{"compound": "the transition state of the gas-phase reaction Si(CH3)2(N(CH3)2)2 + HOSiH2OSiH2OH → Si(CH3)2(N(CH3)2)(OSiH2OSiH2OH) + HN(CH3)2", "system": "singlet path; second reactant: a molecular model of a pair of neighbouring silanols; surface modeled: silica", "method": "ωB97X-D3(BJ)", "bond-breaking Si···N distance [Å]": 1.94, "MBO of the breaking Si–N bond": 0.71, "bond-breaking H···O distance [Å]": 1.77, "MBO of the breaking H–O bond": 0.08, "incipient Si–O bond distance [Å]": 2.23, "BO_Mayer(Si–O) of the forming bond": 0.32}
{"compound": "gas-phase reaction Ni(vtms)(CO)3 → Ni(CO)3 + SiMe3(vinyl)", "system": "vtms: vinyltrimethylsilane", "method": "PBE0-D3(BJ)", "remark": "this method missed its lab check", "bond dissociation enthalpy (BDE) at 298 K [kJ mol⁻¹]": 77.9, "reaction entropy at a temperature of 298 K and a pressure of 1 bar [J/(mol K)]": 179}
{"compound": "interstitial H in amorphous In-Ga-Zn oxide (In:Ga:Zn = 4:1:1)", "system": "charge +1, as a hydroxyl whose O is bonded to In at 2.19 Å, In at 2.20 Å, with the next O 1.72 Å from H", "method": "DFT (r2SCAN)", "remark": "a learned potential made the glass; this method's wavenumbers just missed their lab check", "harmonic vibrational frequency of the O-H stretch [1/cm]": 3372, "oxygen–hydrogen bond length [Å]": 0.983, "Bader atomic charge of H [e]": 0.61}
{"compound": "one Ga atom on free-standing pristine monolayer 1T-HfSe2", "method": "r²SCAN+rVV10", "remark": "this method missed its lab check; may not be converged", "transition-state energy relative to the isolated atom, for passage through the sheet [eV]": 1.39, "E_TS for penetration vs. bulk Ga [eV]": 4.42}